* rutile GeO2 (space group P42/mnm), (001) surface, 4.3 Å film: PBE+rVV10L electron affinity 6.30 eV
* ordered Sn₀.₇₅Ge₀.₂₅O (space group I4mm), nanosheet, 1 layer thick: TPSS electron affinity 2.56 eV
* Al2 Ga2 Ge1 O8 (space group C2/m), (0 0 1) face, film thickness 22.9 Å: GGA-PBEsol electron affinity 5.29 eV
* 2H-GaCuO₂ (space group P6₃/mmc), (101̄0) face, film thickness 10.5 Å: r2SCAN+D3(BJ)-ATM electron affinity 4.03 eV
* ordered InTe₀.₇₅S₀.₂₅, nanosheet: LAK (remark: doubtful) electron affinity 3.91 eV
* O1 Zn1 (space group P4₂/mnm), (1 1 0) face, film thickness 13.7 Å: r2SCAN+D3(BJ) electron affinity 4.64 eV; vs experiment: O1 Zn1 (P63mc): electron affinity 4.5 eV
* Ag1 Li1 S1 (space group Cmcm), (1 0 0) face, film thickness 9.0 Å: PBE+D3(BJ) electron affinity 2.98 eV
* InGaAlP3 (space group Cm), (010) surface, 7.9 Å film: DFT-LDA electron affinity 4.33 eV
* Hf2 S6 Zr1 (space group C2/m), nanosheet, 2L: HSE06@PBE electron affinity 4.87 eV
* ordered Hg₀.₂Zn₀.₈S (space group R3m), (112̄0) face, film thickness 7.7 Å: GGA-PBEsol electron affinity 4.14 eV
* orthorhombic tridymite (SiO2) (space group C2221), (110) surface, 13.2 Å film: GGA-PBE electron affinity 4.94 eV; vs experiment: SiO2 (phase not stated): electron affinity 0.9 eV
* stranskiite (CuZn₂As₂O₈), (0 0 1) face, film thickness 12.6 Å: r2SCAN+D3(BJ) electron affinity 6.07 eV
* tetragonal AgGaS₂, (1 1 0) face, film thickness 10.0 Å: DFT-LDA electron affinity 4.57 eV
* I1 In1, nanosheet: DFT-LDA electron affinity 2.98 eV
* Sb2 Sn1 Te4 (space group R3̄m), nanosheet, 1 layer thick: HSE06 hybrid DFT electron affinity 4.23 eV
* ordered Sn₀.₅Si₀.₅O₂ (space group Pmn2₁), (1 0 0) face, film thickness 5.9 Å: GGA-PBEsol electron affinity 6.15 eV
* Al2 La1 O6 Sc1 (space group Imm2), (1 0 0) face, film thickness 10.6 Å: DFT-LDA (remark: doubtful: the cells may differ in a second way, such as a distortion that only some of them made, so their differences needn't come from the stated change) electron affinity 2.48 eV
* ordered Si₀.₅Ge₀.₂₅Sn₀.₂₅ (space group P3m1), (112̄0) face, 8.1-Å-thick slab passivated with hydrogen: r2SCAN meta-GGA electron affinity 3.21 eV
* ordered Cd₀.₅Zn₀.₅O (space group R3m), (112̄0) face, film thickness 6.9 Å: GGA-PBE electron affinity 4.82 eV
* ordered In₀.₅Al₀.₅N (space group P3m1), (112̄0) face, film thickness 8.3 Å: HSE06@PBE electron affinity 4.18 eV
* Cu1 Sb1 Sr1 (space group P6₃/mmc), (112̄0) face, film thickness 6.7 Å: GGA-PBEsol electron affinity 3.57 eV
* Ag1 Al3 Cu2 O6 (space group C2/m), (1 0 0) face, film thickness 6.5 Å: GGA-PBEsol electron affinity 5.30 eV
* S4 Sn1 Zr1 (space group P2/m), nanosheet, 1 layer thick: DFT-LDA electron affinity 6.59 eV
* theta-Al₂O₃ (space group C2/m), (1 0 0) face, film thickness 17.4 Å: PBE0@PBE electron affinity 1.83 eV; vs experiment: Al2O3 (phase not stated): electron affinity 1.35 eV
* MgZnO2 (space group R-3m), (10-10) surface, 3.5 Å film: PBE0@PBE electron affinity 3.32 eV
* CsI3 (space group Pnma), (010) surface, 13.6 Å film: GGA-PBEsol electron affinity 3.83 eV
* Mg5 O6 Zn1 (space group Cmmm), (0 1 0) face, film thickness 19.0 Å: HSE06 hybrid DFT electron affinity 1.54 eV
* ordered In₀.₅Ga₀.₅N (space group Pmc2₁), (0 1 0) face, film thickness 17.7 Å: GGA-PBEsol electron affinity 4.77 eV
* I8 Pb3 Sn1 (space group P2/m), nanosheet, 2L: PBE+D3(BJ) electron affinity 3.80 eV
* ordered W₀.₅Mo₀.₅Se₂ (space group Pmmn), nanosheet, 1 layer thick: DFT-LDA electron affinity 3.95 eV
* LiAlO2 (space group P41212), (001) surface, 9.4 Å film: r2SCAN meta-GGA electron affinity 2.13 eV
* ordered PtSe₀.₇₅S₀.₇₅Te₀.₅, nanosheet: SCAN (remark: doubtful) electron affinity 4.66 eV